Simulation summary

Task: estimate the MS0 result for WRu2Ni3Al4 (No. 99) ([110] axis strained by +3%, remaining dimensions unchanged).
Answer: density of states within about 0.2 eV of the Fermi level 0.591 states/eV per atom

Q: What does DD-r2SCANH give for TlGaF6 (R-3)?
A: The calculated band gap is 7.2 eV.

Q: What does HSE06 give for Y2In4O9 (Cm) (+2% biaxial strain in the (001) plane, other dimensions held)?
A: The calculated smallest direct gap is 2.883 eV.

Task: estimate the PBEsol result for Pb7S2Se2Te3 (No. 166).
Answer: volume 30 Å³ per atom

Q: What does r2SCAN give for Sr2CoWO6 (Fm-3m) (on the lattice of Ba2CoWO6)?
A: The net magnetic moment is 0.3 μB per atom.

Task: estimate the PBEsol result for FeCo10Ni (No. 25) (5 GPa).
Answer: lattice constant a 2.442 Å, lattice constant b 11.89 Å, lattice constant c 4.229 Å, density 9.515 g/cm³, mean distance to the nearest neighbour 2.419 Å and shortest distance from Co to its first shell of neighbours 2.410 Å

Task: estimate the PBEsol+DMFT result for NiTa2H12 (P-1).
Answer: largest lasting moment of a d shell in the paramagnet 0.040 μB, largest instantaneous moment of a d shell 0.842 μB and mass enhancement of the quasiparticles 1.048

Q: What does HSE06 give for MgGa2Se3Te (No. 1) (P1 configuration, 50% heteroatomic pairs)?
A: The lattice constant a is 5.839 Å, the lattice constant b is 5.948 Å, the lattice constant c is 6.821 Å, the density is 4.570 g/cm³ and the mean distance to the nearest neighbour is 2.477 Å.

Q: What does LDA give for Co3Pd2Ge3 (P3m1)?
A: The density of states within about 0.2 eV of the Fermi level is 0.835 states/eV per atom, the spin polarisation near the Fermi level is -17.55 %, the largest spin moment on one atom is 1.009 μB, the magnetocrystalline anisotropy (positive for an easy axis) is -0.009 meV/atom, the magnetocrystalline anisotropy per volume (positive for an easy axis) is -0.115 MJ/m³ and the orbital moment of the most magnetic element is 0.048 μB.

Q: What does PET-OMAD-S (machine-learned potential) give for Zn2Si2SbPAs2 (C2)?
A: The formation energy is -0.1 eV per atom.

Q: What does PET-MAD-S 1.6 (machine-learned potential) give for CuBS2 (I-42d) (+3.38% shear strain between [110] and [001])?
A: The energy relative to the unstrained cell is 3.972 meV/atom and the shear stress is 2.664 GPa.

Q: What does MS0 give for CoNiAl2 (No. 123)?
A: The volume is 11 Å³ per atom.

Task: estimate the PBEsol+DMFT result for γ-MnS (P63mc) (at 1.5 GPa) (remark: not the ground state).
Answer: calculated band gap 1.3 eV

Q: What does HSE06 give for cristobalite-type germanium dioxide (No. 92) (applied [100]–[001] shear of +2.4%)?
A: The mean distance to the nearest neighbour is 1.735 Å, the shortest distance from Ge to its first shell of neighbours is 1.732 Å and the longest distance from Ge to its first shell of neighbours is 1.741 Å.

Task: estimate the mBEEF result for NaAlGeSe4 (No. 82) (remark: doubtful: it relaxed to a cell whose proportions differ from the given one's by over 8%).
Answer: calculated smallest direct gap 2.755 eV

Q: What does HSE06+BSE give for MgMn2Cl6 (No. 12) (remark: not the ground state)?
A: The binding energy of the lowest direct exciton is 1.215 eV, the energy of the lowest bright exciton is 5.108 eV and the refractive index at 589 nm with excitons is 1.796.